Calculated properties

Compound	Space group	Case	Method	Remark	Result	experiment
Cr3B2	P4/mbm	(101) surface, 7.6 Å film	LDA	doubtful: it includes the strain energy of another functional's geometry	surface energy per unit area 4.33 J/m2	-
silicon monotelluride	C2	2D sheet, 2 ML	HSEsol	-	calculated energy gap 0.94 eV	bulk SiTe (amorphous): optical gap 1.24 eV (mobility edge to mobility edge transition, pump-probe reflectivity)
Pt4Pd3	Immm	neutral Pt vacancy (next to 5 Pd and 7 Pt), 35-atom cell, Pd-rich	r2SCAN+SOC	doubtful: it includes the strain energy of another functional's geometry	E_f 1.01 eV	-
Cu2VS4	P-42m	sheet, 1 layer	r2SCAN+D3(BJ)	-	energy of cleavage 0.39 J/m2	-
Ga6Al2N7P	P3m1	neutral P-on-N antisite (site 5 of 7), 48-atom cell	HISS	-	mean density of states in a window of roughly ±0.4 eV centred on EF 0.029 states/eV per atom	-
AuCu2Zn	-	(100) film, about 8 Å thick	vdW-DF-cx	-	work function Φ 4.24 eV	-
La4Y2C3Se3	C2/m	-	vdW-DF3-opt1	doubtful: the cell and its end members may not have kept one structure	mixing energy relative to Y2CSe and La2CSe in the R-3m structure 27.58 meV/atom	-
Ag-Zn compound Ag4Zn	C2/m	-	PBEsol	-	mean density of states in a window of roughly ±0.4 eV centred on EF 0.260 states/eV per atom	-
ScIrCoIn	F-43m	neutral In-on-Sc antisite, 32-atom cell, from the pure elements	HSE06	doubtful: it includes the strain energy of another functional's geometry	E_f 2.25 eV	-
EuCd2Sb2	P-3m1	(0001) surface, 14.9 Å film	r2SCAN	-	work function Φ 3.71 eV	-
Sr-Cu compound SrCu	R-3m	(11-20) surface, 8.5-Å-thick slab	LDA	doubtful: it includes the strain energy of another functional's geometry	surface energy per unit area 0.71 J/m2	-
Fe3Co2	I4/mmm	(001) surface, 14.1 Å film	r2SCAN	-	net magnetic moment μ 2.51 μB/atom	-